Calculated properties

| Formula | Space group | Case | Functional | Result |
|---|---|---|---|---|
| Ti2VCN2 | I4mm, tetragonal | Vac_C^{0}, periodic cell with 30 atoms | DFT (r2SCAN) | N(E) within ~0.4 eV of E_F 0.447 states/eV per atom |
| Hf3Ta2NbC6 | P-3m1, trigonal | Ti_Hf (site 2 of 2), site fraction 1/9 | vdW-DF2 | N(E) within ~0.4 eV of E_F 0.308 states/eV per atom |
| YFe4Ni8 | C2/m, monoclinic | V_Ni^{0} (10-fold site), periodic cell with 26 atoms | DFT (r2SCAN) | N(E) within ~0.4 eV of E_F 0.751 states/eV per atom; spin polarization near the Fermi level -55.36 %; total magnetic moment per cell 32.55 μ_B; largest atomic spin magnetic moment 2.978 μ_B |
| GeSi7 | R-3m, rhombohedral | biaxially strained by +0.8% in the (0001) plane ({111} in cubic notation) | DFT-PBEsol | N(E) within ~0.4 eV of E_F 0.482 states/eV per atom |
| V2Te3 | - | Bi substituting for Te (site 1 of 3) in a sheet, 5.56% Bi | r2SCAN+SOC | N(E) within ~0.4 eV of E_F 0.526 states/eV per atom |
| PtAgCu3 | I4mm, tetragonal | - | DFT (r2SCAN) | N(E) within ~0.4 eV of E_F 0.380 states/eV per atom |
| NiAl8 | I4/mmm | - | DFT-PBEsol | N(E) within ~0.4 eV of E_F 0.430 states/eV per atom |
| Rh16Al15Sb | Fm-3m, cubic | - | DFT (r2SCAN) | N(E) within ~0.4 eV of E_F 0.454 states/eV per atom |
| In2AlN2As | P3m1, trigonal | V_N^{0} (next to 4 In), periodic cell with 24 atoms | DFT-PBEsol | N(E) within ~0.4 eV of E_F 0.171 states/eV per atom |
| La5Si3O | Fmmm, orthorhombic | Sb_Si (9-fold site), site fraction 1/12 | hybrid DFT (HSE06) | N(E) within ~0.4 eV of E_F 0.637 states/eV per atom |
| Al5BN3As3 | P3m1, trigonal | P_N (site 1 of 3), site fraction 1/12 | hybrid DFT (HSE06) | N(E) within ~0.4 eV of E_F 0.060 states/eV per atom |
| In3Te4 | R-3m, rhombohedral | Li_In (site 1 of 2), site fraction 1/12 | rVV10 | N(E) within ~0.4 eV of E_F 0.356 states/eV per atom |